Simulation summary

ωB97X-D3(BJ) run on gaseous SnMe3(SiCl3), name: trimethyl(trichlorosilyl)tin finished: tin–carbon distance (centre to ligand) = 2.130 angstrom, internuclear separation R(Sn–Si) = 2.529 angstrom, C–Sn–C angle = 111 °, C–Sn–Si angle = 108 °
ωB97X-D3(BJ) run on gaseous SnMe2I, name: iododimethyltin finished: tin–carbon distance (centre to ligand) = 2.150 angstrom, internuclear separation R(Sn–I) = 2.668 angstrom, C–Sn–C angle = 110 °, C–Sn–I angle = 105 °
ωB97X-D3(BJ) run on gaseous SnEtCl3⁻, doublet, anion of: trichloro(ethyl)tin finished: tin–carbon distance (centre to ligand) = 2.154 angstrom, tin–chlorine distance (centre to ligand) = 2.503 angstrom, smallest C–Sn–Cl bond angle = 94 °, largest carbon–tin–chlorine bond angle = 95 °, smallest angle between two Sn–Cl bonds at the same Sn atom = 119 °, maximum Cl–Sn–Cl valence angle = 120 °
ωB97X-D3(BJ) run on gaseous Sn(iPr), name: isopropyltin finished: tin–carbon distance (centre to ligand) = 2.189 angstrom
ωB97X-D3(BJ) run on gaseous Sn(vinyl), name: vinyltin finished: tin–carbon distance (centre to ligand) = 2.157 angstrom
ωB97X-D3(BJ) run on gaseous SnMe2Br⁺, singlet, cation of: bromodimethyltin finished: tin–carbon distance (centre to ligand) = 2.097 angstrom, internuclear separation R(Sn–Br) = 2.386 angstrom, smallest Br–Sn–C bond angle = 113 °, largest bromine–tin–carbon bond angle = 114 °, C–Sn–C angle = 133 °
ωB97X-D3(BJ) run on gaseous SnHMe⁺, doublet, rearranged, cation of: hydrido(methyl)tin finished: internuclear separation R(Sn–C) = 2.752 angstrom
ωB97X-D3(BJ) run on gaseous Sn(tBu)(NMe2)2, name: (tert-butyl)bis(dimethylamido)tin finished: tin–carbon distance (centre to ligand) = 2.208 angstrom, tin–nitrogen distance (centre to ligand) = 2.040 angstrom, smallest C–Sn–N bond angle = 103 °, largest carbon–tin–nitrogen bond angle = 108 °, N–Sn–N angle = 101 °
ωB97X-D3(BJ) run on gaseous SnEt2, name: diethyltin finished: tin–carbon distance (centre to ligand) = 2.180 angstrom, C–Sn–C angle = 93 °
ωB97X-D3(BJ) run on gaseous Sn(nBu)Cl2⁺, singlet, cation of: butyldichlorotin finished: tin–carbon distance (centre to ligand) = 2.106 angstrom, tin–chlorine distance (centre to ligand) = 2.249 angstrom, smallest C–Sn–Cl bond angle = 123 °, largest carbon–tin–chlorine bond angle = 126 °, Cl–Sn–Cl angle = 110 °